The (110) facet of ordered MgSe0.5Te0.5 (P4/mmm) (14.3 Å thin film) was studied in HSEsol, where its ionisation energy equals 5.65 eV. Within r²SCAN+rVV10, neutral V(Te) (next to 6 Sb) in Ge3Sb2Se3Te3 (P1) (33-atom host supercell) (remark: doubtful: the average over energy may be far from the value at the Fermi level itself, and can even change the other way) is found to have a density of states within about 0.4 eV of the Fermi energy of 0.191 states/eV per atom. Ge(Si) in SmCu2Si2 (samarium copper silicide) (C2/m) (1 out of 12) was studied in DFT (PBEsol), where its density of states within about 0.4 eV of the Fermi energy equals 1.661 states/eV per atom, its total spin magnetic moment of the cell equals 0.029 μB and its largest local magnetic moment (spin contribution) equals 5.465 μB. ordered RhAsTe0.5Se0.5 (P2_1) was studied in HSE06 hybrid DFT, where its calculated band gap equals 1.02 eV. Within HSE06 hybrid DFT, the (110) facet of intermetallic TiAuZn2 (F-43m) (11.0 Å thin film) is found to have a density of states within about 0.2 eV of the Fermi energy of 0.259 states/eV per atom. Within PET-MAD-S 1.6 (machine-learned potential), intermetallic Y2PdAuAl4 (Amm2) is found to have a softest optical mode frequency at q = 0 (negative if unstable) of 91.09 1/cm. Neutral V(Se) (site 1 of 2) in ordered InTe0.375Se0.25S0.375 (Cm) (48-atom cell, μi = μi(pure element)) was studied in optB88-vdW (remark: doubtful: it includes the strain energy of another functional's geometry), where its energy of formation equals 0.88 eV. Within HSE06 hybrid DFT, V substituting for Ta in ferroelectric LiTaO3 (R3c) (1 in 14) is found to have a lattice constant a of 5.128 Å, a c-axis lattice parameter of 13.76 Å, an average of the 6 shortest interatomic distances from the doping site of 1.916 Å and a relative change in volume per atom of -0.593 %.